Calculated properties

Compound & Symmetry & Functional & Calculated bandgap [eV] \\
\hline
Sr₂PbBaHF₇ & Pm & LAK & 4.24 \\